Computed values

- I-43m Li3NbO4(110) on P42/mnm TiO2(101): r2SCAN+rVV10 with HSE06 band edges valence offset (film less substrate) -0.631 eV, conduction offset (film less substrate) 1.48 eV
- cubic ThN(111) with an orthorhombic W2C(101) overlayer: r2SCAN+rVV10 work of separation 3.88 J/m², shortest distance across 2.57 Å, contact potential 0.710 eV
- R-3m NaHoS2(10-14) on P21/c TaON(111): r2SCAN+rVV10 work of separation 0.820 J/m², shortest distance across 2.25 Å, interface dipole -0.590 eV
- monoclinic In2Ge2O7(010) with a hexagonal C(0001) overlayer: r2SCAN+rVV10 (remark: this method failed a lab check: work of separation) work of separation 0.402 J/m²
- Cd2Ge2As3N(10-1) slab (No. 5): DFT (r2SCAN) surface energy 0.63 J/m²
- two-layer VAgP2S6 slab: r2SCAN+rVV10 (remark: this method failed a lab check: work of separation) work of separation 0.253 J/m²
- rhombohedral PdCoO2(01-12) with an orthorhombic Pd3S(111) overlayer: r2SCAN+rVV10 work of separation 1.81 J/m², shortest distance across 2.04 Å, contact potential -0.333 eV
- tetragonal BaTiO3(110)/monoclinic PrCuS2(110) interface: r2SCAN+rVV10 with HSE06 band edges (remark: 4f levels left out) valence offset (film less substrate) -2.97 eV, conduction offset (film less substrate) -1.74 eV
- cubic Si(100) with an anti-bixbyite Mg3P2(100) overlayer: r2SCAN+rVV10 work of separation 1.56 J/m², shortest distance across 2.21 Å, interface dipole -0.408 eV
- perovskite PrScO3(100) with a fcc Al(110) overlayer: r2SCAN+rVV10 (remark: this method failed a lab check: work of separation) work of separation 1.76 J/m²
- MgCN2 (No. 166): an optimally tuned hybrid computed band gap 6.55 eV
- CdBr2 on Mo0.5W0.5S2: r2SCAN+rVV10 with HSE06 band edges (remark: this method failed a lab check: barrier for holes) hole barrier from the lower sheet into the upper 1.84 eV